DFT results

We ran rVV10 on triclinic Tl4H4TeSe3 (#1) (remark: doubtful) and found that its reciprocal of the direction-averaged inverse hole effective mass is 2.627 m0.

We ran DFT-HSE06 on SrLiO2 (P4/mmm) (on the lattice of SrAgO2) and found that its electronic density of states near the Fermi level (within about 0.2 eV) is 0.803 states/eV per atom and its mean Fermi speed is 2.625 10⁵ m/s.

When WMo2S2Se4 (Cm) (-1.2% uniaxial strain along [010]) is calculated with GFN1-xTB (tight binding), the total energy per atom referenced to zero strain is 1.269 meV per atom and the uniaxial stress (+ tensile, − compressive) is -1.854 GPa.

When monoclinic AsSeBr (#11) is calculated with r²SCAN+D3(BJ), the cell volume per atom is 26.6 A^3/atom.

When BaRh2GaAs (I4mm) is calculated with SevenNet-0 (machine-learned potential), the lowest zone-center optical phonon frequency (negative if imaginary) is 61.46 1/cm.

We ran DFT-PBEsol on Ga7P5As2 (R3m) and found that its bulk modulus B_0 is 80 GPa.

We ran DFT-PBEsol on CuCdInS3 (Cm) and found that its Hill-averaged shear modulus G_H is 22.65 GPa, its VRH-averaged elastic modulus E is 61.29 GPa, its Poisson's ratio (Hill) is 0.353, its polycrystalline P-wave velocity is 4.536 km s⁻¹, its transverse wave speed c_T in a polycrystalline solid is 2.161 km s⁻¹ and its Debye temperature Θ_D from the average sound velocity is 257.9 K.

We ran DD-r²SCANH on Mg4HfSnO8 (F-43m) and found that its computed minimum direct band gap is 5.907 eV.

We ran DFT-HSE06 on trigonal Ti3TaGe2 (#164) and found that its lowest zone-center optical phonon frequency (negative if imaginary) is 132.3 1/cm.

We ran WC on hexagonal SrPt2Cd3 (#191) (remark: doubtful: it includes the strain energy of another functional's geometry) and found that its heat of formation is -0.46 eV/atom.

When tetragonal Mg2SiGeAs4 (#82) is calculated with DFT-r2SCAN, the cell volume per atom is 24.0 A^3/atom.

When tetragonal CaPdZn6 (#123) is calculated with DFT-PBEsol, the cell volume per atom is 17.7 A^3/atom.

When trigonal Ga3AlPAs3 (#156) is calculated with DFT-PBEsol, the lowest zone-center optical phonon frequency (negative if imaginary) is 48.94 1/cm.

We ran DFT-r2SCAN on Pt3Cd (Pm-3m) and found that its cell volume per atom is 16.0 A^3/atom.

When tetragonal MgZr2Ir3 (#123) is calculated with DFT-r2SCAN, the ρλ product along [001] is 74.54 10⁻¹⁶ Ω m².

We ran DFT (LDA) on trigonal RuPt2 (#164) and found that its electronic density of states near the Fermi level (within about 0.2 eV) is 1.217 states/eV per atom and its mean Fermi speed is 4.269 10⁵ m/s.

When rhombohedral Mg2Cd2HgTe5 (#160) (-3.6% biaxial (0001) strain at constant perpendicular cell length) is calculated with AM05, the total energy per atom referenced to zero strain is 27.64 meV per atom and the average in-plane normal stress (+ tensile, − compressive) is -3.849 GPa.

We ran DFT-HSE06 on In4BiSb3 (I4mm) (at 2 GPa) and found that its computed band gap is 0.00 eV.

When Heusler ScCu2In (under biaxial strain of -1% in the (001) plane) is calculated with DFT-PBEsol, the lowest zone-center optical phonon frequency (negative if imaginary) is 120.4 1/cm.

We ran DFT (LDA) on tetragonal TaTi5C3N3 (#99) and found that its computed band gap is 0.00 eV.

When rhombohedral InAl5Sb6 (#146) is calculated with GLLB-SC, the computed minimum direct band gap is 1.591 eV.

When tetragonal Pb2ZnSnTe4 (#99) is calculated with PET-OMat-S (machine-learned potential) (remark: without LO-TO splitting), the top zone-centre optical mode is 133 1/cm.

When trigonal LiRhS2 (#164) is calculated with PET-OMat-S (machine-learned potential), the bulk modulus B_0 is 74 GPa.

We ran DFT-r2SCAN on tetragonal ordered LaP0.5Sb0.5 (#123) (using the La2AsSb cell parameters) and found that its lowest zone-center optical phonon frequency (negative if imaginary) is 56.79 1/cm.